Compound, System, Functional, Result
gaseous BeBr⁺, "singlet, cation of: beryllium monobromide", ωB97X-D3(BJ), Be Hirshfeld charge 0.91 e; Br Hirshfeld charge 0.09 e
gaseous BeMe⁻, "singlet, anion of: methylberyllium", ωB97X-D3(BJ), Be Hirshfeld charge -0.53 e; Hirshfeld charge on the CH₃ ligand -0.47 e
gaseous BeI, name: beryllium monoiodide, ωB97X-D3(BJ), Be Hirshfeld charge 0.16 e; I Hirshfeld charge -0.16 e; Be Hirshfeld spin population 0.92; I Hirshfeld spin population 0.09
gaseous BeMe⁺, "singlet, cation of: methylberyllium", ωB97X-D3(BJ), Be Hirshfeld charge 0.95 e; Hirshfeld charge on the CH₃ ligand 0.04 e
gaseous BeCl2, name: beryllium dichloride, ωB97X-D3(BJ), Be Hirshfeld charge 0.38 e; Hirshfeld partial charge on each chlorine atom -0.19 e